the gas-phase reaction [RhCl(PF3)2]2 → 2 RhCl(PF3)2 / a collision-limit estimate on ωB97M-V//PBE0-D3(BJ) (remark: not checked against measurements) / common logarithm of an upper bound on the high-pressure-limit rate constant in s⁻¹ at 200 °C: -6.9 / common logarithm of an upper bound on the high-pressure-limit rate constant in s⁻¹ at 300 °C: -2.0 / common logarithm of an upper bound on the high-pressure-limit rate constant in s⁻¹ at 400 °C: 1.4
(111) face of bare platinum, ordered monolayer of the carboxylic acid C7H6O2 (R-COOH → RCOO* + ½ H2, R = phenyl) / optB88-vdW on rev-vdW-DF2 geometries (remark: this kind of calculation missed its lab check) / packing density with the lowest energy per molecule among 3.75, 4.28 and 5: 5.00 molecules/nm²
reaction Mo(cyclo[CCHCHCHCH])(Cp)* → Mo(Cp)* + cyclo[CCHCHCHCH]* on Si-terminated hexagonal MoSi2(10-11) / r2SCAN+rVV10//rev-vdW-DF2 (remark: this method puts whole depositions too far uphill) / energy of reaction with all species adsorbed separately: -0.38 eV
clean (0001) face of beta-Si3N4, etch step *Si + *NH2 + HBr(g) → *Si-Br + NH3(g) (HBr turning NH2 into NH3; once the site has reacted with 2 HBr), lateral cell size: 1.50 nm² / r2SCAN+rVV10 (remark: not checked against measurements; a ligand bridges two atoms, which the equation doesn't show; includes a rearrangement after desorption; the surface is metastable, as it has a lower form) / E_des of the gaseous product: 2.08 eV
HfN in Fm-3m, chlorine in an interstitial position (Cl_i), Cl kicks out one N and occupies its site, HCl and H2 partial pressures of 1 bar each, neglecting compound formation / RPBE on rescaled r2SCAN geometries (remark: not checked against measurements; the small cell strains the interstitial, raising its energy) / log₁₀ c_eq (dissolved Cl atoms per host atom, T = 100 °C): -117.6 / log₁₀ c_eq (dissolved Cl atoms per host atom, T = 400 °C): -67.4 / log₁₀ c_eq (dissolved Cl atoms per host atom, T = 800 °C): -44.0
AlN(10-10) with coadsorbed NH2 and H, one on each first-layer Al and N atom, respectively, C atom (in C4H13N2Si; bonded to 3 H and N; one of 4 alike) of the adsorbed product of the step N-H* + SiH(NMe2)3 → N-SiH(NMe2)2* + HNMe2, θ = 1.08 nm⁻² / HSE06 ΔSCF on r2SCAN+rVV10 geometries (remark: not checked against measurements; the product may have lower forms) / C 1s XPS chemical shift vs. gas-phase SiH[N(CH3)2]3 (C bonded to 3 H and N): -0.97 eV
amorphous InGaO_x (In/Ga = 2/1), O atom (bonded to 3 In and 1 Ga; to 2 In and 2 Ga without the defect; 3.44 Å from the defect) at interstitial H (charge -1; as H on metal; nearest metals In at 1.8 Å, In at 2.0 Å, Ga at 2.7 Å, In at 3.5 Å and In at 3.6 Å) / DFT (r2SCAN) (remark: such values missed their lab check; a learned potential made the glass; usually not the lowest form at this charge; includes a lasting rearrangement of the glass) / C_Q(¹⁷O): -2.37 MHz / asymmetry parameter of the nuclear quadrupole interaction: 0.51
inward diffusion of P at the C49-TiSi2(021) surface terminated by Si, axes a < c < b, 1.2 P atoms/nm², from its most stable site on the surface to that up to 2.37 Å deep / BEEF-vdW + harmonic transition-state theory on rescaled rev-vdW-DF2 geometries and vibrations (remark: not checked against measurements; the real surface would probably be partly covered by its own adatoms; the saddle leads to a state with a displaced host atom) / log₁₀(k/s⁻¹) at 200 °C: -28.8 / log₁₀(k/s⁻¹) at 300 °C: -21.7 / log₁₀(k/s⁻¹) at 400 °C: -16.7
H-occupied O vacancy in amorphous In-Si oxide with In:Si = 14:1, mean over sites, Fermi level at the conduction band minimum, against ½O2 and ½H2 / HISS (remark: a learned potential made the glass; not checked against measurements; some of its traps are shallow in r2SCAN, and may ionise in a larger cell; at some sites another trap is over 1 eV lower) / energy of formation for charge state -1: 4.89 eV
ferroelectric orthorhombic (Pca2_1) ZrO2 with 3.12% uncompensated oxygen vacancies (per O site), (111) film, -2% biaxial strain, Zr32O62 supercell, uniform switching with polar and spacer layers exchanging roles / HSE06 on r2SCAN+rVV10 geometries / calculated band-gap energy (at the transition state): 2.08 eV
ZnInGaO4 in R3m, vacancy on O's site, ordered model, (1 Zn + 3 In)-coordinated O site, neutral, 1e20 defects/cm³ / r2SCAN + T-matrix and Boltzmann transport (remark: this method missed its lab check; the real, disordered material conducts heat much less well; a lower structure may have been missed; this charge state may not be the stable one) / phonon thermal conductivity parallel to the c-axis at T = 300 K: 12.7 W m-1 K-1
anatase-phase TiO2 in which 1 In and 1 V replace Ti atoms in a cell of 16 formula units, lowest-energy configuration found, zero stress / DFT (PBEsol) (remark: the same calculation in r2SCAN+rVV10 missed its lab check; these methods wrongly put other TiO2 phases below rutile) / energy with the rutile phase taken as zero: -39.3 meV per formula unit
gaseous Co(CO)2(NO)(NCMe), name: (acetonitrile)dicarbonyl(nitrosyl)cobalt / G0W0@ωB97X-D3(BJ)//ωB97X-D3(BJ) (remark: not checked against measurements; spin-contaminated) / binding energy of occupied level 13 counted down from the HOMO, degenerate levels counted once: 15.5 eV / binding energy of occupied level 14 counted down from the HOMO, degenerate levels counted once: 15.5 eV / binding energy of occupied level 15 counted down from the HOMO, degenerate levels counted once: 15.5 eV / binding energy of occupied level 16 counted down from the HOMO, degenerate levels counted once: 15.7 eV / binding energy of occupied level 17 counted down from the HOMO, degenerate levels counted once: 16.2 eV / binding energy of occupied level 18 counted down from the HOMO, degenerate levels counted once: 16.5 eV
diamond (C), substitutional titanium (Ti_C), net magnetization 1 μB (q = +1), 0 μB (q = 0) / DFT (r2SCAN) (remark: one charge would lose its carrier to a band) / mass-weighted structural difference ΔQ = (Σ m_i ΔR_i²)^½ between charge states +1 and 0: 0.66 amu^½ Å / maximum atomic displacement between charge states +1 and 0: 0.07 Å
fluorine interstitial (F_i) in amorphous Ga-Zn oxide with Ga:Zn = 2:1, charge -1, as a fluoride ion, with F bonded to Zn at 2.05 Å, Zn at 2.09 Å, Zn at 2.29 Å, Zn at 2.33 Å / DFT (r2SCAN) (remark: a learned potential made the glass) / harmonic wavenumber of the highest localised defect vibration (host immobilised): 366 cm-1 / Bader charge on that F atom: -0.81 e
hydroxylated α-Al2O3(0001) with bridging OH at 15.3 per nm², recoil ejection of Al from the surface, kick along the outward normal to the Al atom, which has 6 Al-O bonds to the surface and lies 1.76 Å below the highest atom, 1.37 nm² cell at 0 K, one trajectory after a recoil of 8.111 eV, the departing fragment being the kicked atoms with any ligands that hung on them, less any that have broken away / r2SCAN molecular dynamics (remark: may be off, as the trajectory didn't conserve energy well) / restoring force on the departing fragment at 144.17 fs: 0.33 eV/Å / restoring force on the departing fragment at 160.67 fs: 2.98 eV/Å / restoring force on the departing fragment at 230.69 fs: -2.14 eV/Å / restoring force on the departing fragment at 259.24 fs: -0.50 eV/Å
a-Ta2O5 (4.7 OH/nm²), surface O atom (bonded to H and Ta, and to Al of the adsorbate; 2.3 Å below the adsorbate-free surface's top heavy atom) beside the adsorbed product of the step O-H* + O-AlMe2* → (O)2AlMe* + CH4 (earlier: AlMe3 monomer binds at O-H and loses Me as CH4), θ = 0.79 nm⁻² / r2SCAN on r2SCAN+rVV10 geometries (remark: one small patch, and a learned potential made the glass; the surface is metastable, as it has a lower form; the product may have lower forms) / net Bader charge of the oxygen atom in the ground state: -1.43 e / final-state partial charge on O from Bader analysis, including the charge of the core hole: -0.89 e
the reaction Ru(acac)* → Ru(CH3C(O)CHC(CH2)O)* + H* on Al/Ru-terminated RuAl(110), acac: acetylacetonate / harmonic transition-state theory on RPBE//rev-vdW-DF2 / log10 of the forward rate constant in s⁻¹ at 200 °C: 9.0 / log10 of the forward rate constant in s⁻¹ at 300 °C: 9.6 / log10 of the forward rate constant in s⁻¹ at 400 °C: 10.0 / log10 of the backward rate constant in site⁻¹ s⁻¹ at 300 °C and unit coverages: 6.8
amorphous InZnO_x (In/Zn = 1/2), O atom (bonded to 3 In and 1 Zn at 1.89 to 2.36 Å), quenched sample no. 5, free of defects / LAK on r2SCAN geometries (remark: such values missed their lab check; a learned potential made the glass) / C_Q(¹⁷O): 1.19 MHz
gaseous AlH2(NEt2), name: (diethylamido)dihydridoaluminium / binary-encounter-Bethe (BEB) theory on G0W0 levels//ωB97X-D3(BJ) (remark: not checked against measurements) / ionization rate constant K_iz for Maxwellian electrons at T_e = 2 eV: 4.8e-16 m³/s / ionization rate constant K_iz for Maxwellian electrons at T_e = 3 eV: 3.9e-15 m³/s / ionization rate constant K_iz for Maxwellian electrons at T_e = 5 eV: 2.5e-14 m³/s / ionization rate constant K_iz for Maxwellian electrons at T_e = 10 eV: 1.3e-13 m³/s
CoSi2 in Fm-3m, rhodium in an interstitial position (Rh_i) / RPBE on r2SCAN geometries (remark: not checked against measurements; it pushes an atom of Co off its site) / Rh defect formation energy (reference: elemental bulk Rh): -0.68 eV
Zn substituting for Ir at the Σ5 (310)[001] symmetric tilt grain boundary in IrAl with the CsCl structure, 0.85 nm² per solute atom / RPBE (remark: not checked against measurements) / segregation energy at the most stable site, relative to a substitutional site in bulk IrAl (negative = favorable segregation): -1.05 eV
HfO2 in Pca21, strontium–vacancy defect pair (Sr_Hf–V_O), ground-state structure at each charge state q / DFT (r2SCAN) (remark: not checked against measurements) / (0/−) level relative to the valence band maximum: 3.48 eV / ∂(ε(0/-1) − E_VBM)/∂P: 3 meV/GPa / d(E_C − E_T)/dp, 0/-1 level: 8 meV/GPa
Si0.5Ge0.5(100)-2×1:H (one per dimer atom) + O (13.1 per nm²), recoil ejection of OH from the surface, recoil group: whole OH, direction: outward normal, surface attachment: 1 O-Si bond, depth of group's O below highest atom: 0.26 Å, cell: 1.22 nm², temperature: 0 K / DFT (r2SCAN) (remark: on a coarse k-mesh that may miss the band edges) / calculated E_g (slab, before recoil): 1.45 eV